Simulation summary

With r²SCAN+U, we obtain for In2V2O7 [C2/m] (remark: without scattering by spins) a r2SCAN+U phonon thermal conductivity in the a direction at room temperature from Boltzmann transport theory of 4.51 W/(m·K), a r2SCAN+U phonon thermal conductivity in the b direction at room temperature from the Boltzmann transport equation of 4.35 W/(m·K), a κph ∥ c (300 K, BTE, r2SCAN with Hubbard U) of 4.62 W/(m·K), a r2SCAN+U Boltzmann-transport lattice thermal conductivity κl along the highest-κ direction at room temperature of 4.70 W/(m·K) and a κl,avg (300 K, isotopically pure, BTE, r²SCAN+U) of 4.48 W/(m·K).